Simulation summary

Formula & System & Method & Remark & Log10 of the equilibrium fractional coverage by the intact molecule, ignoring reactions (250 °C) \\
\hline
amorphous SiO$_2$ after drying, with exposed, strained Si and a free OH coverage of 1.4 per nm² & (dimethylamino)trimethylsilane adsorbed, lateral cell area 1.45 nm², under 10 Pa of gas & transition-state theory on r²SCAN+rVV10 & not checked against measurements; one patch of a glass that a learned potential made; the slab has a lower form & -0.1 \\